Calculated properties

| Compound | Symmetry | System | Functional | Remark | Result |
|---|---|---|---|---|---|
| BaCoNi3O8 | R-3m | on the lattice of CaCoNi3O8 | r2SCAN | - | DOS near EF (about ±0.4 eV) 0.373 states/eV per atom; spin polarisation near the Fermi level 92.62 %; maximum atom-resolved spin moment 0.388 Bohr magnetons |
| ordered NbMo2.5W2.5 | P2/c | (001) biaxial strain, ε∥ = +1%, ε⊥ = 0 | HSE06 | - | DOS near EF (about ±0.4 eV) 0.373 states/eV per atom; elastic strain energy 6.694 meV atom⁻¹; average in-plane stress (tensile positive) 6.586 GPa |
| ScTi5Fe4Cu2 | I4/mmm | - | r2SCAN | doubtful: the average over energy may be far from the value at the Fermi level itself, and can even change the other way | DOS near EF (about ±0.4 eV) 0.659 states/eV per atom |
| Ti3VSiC2 | Cmcm | at the lattice parameters of HfTi3SiC2 | WC | - | DOS near EF (about ±0.4 eV) 0.543 states/eV per atom |
| Fe6Al2GaB6 | C2/m | - | r2SCAN | - | DOS near EF (about ±0.4 eV) 0.220 states/eV per atom; spin polarisation near the Fermi level 11.29 %; maximum atom-resolved spin moment 1.595 Bohr magnetons |
| HfPd6Al | Cmmm | P4/mmm configuration | r2SCAN+SOC | - | DOS near EF (about ±0.4 eV) 0.418 states/eV per atom |
| Nb4GaC3 | P6_3/mmc | biaxial ε∥ = +1.6%, (0001) plane | LDA | - | DOS near EF (about ±0.4 eV) 0.315 states/eV per atom |
| Zr3TaSe8 | R-3m | - | r2SCAN | - | DOS near EF (about ±0.4 eV) 0.321 states/eV per atom |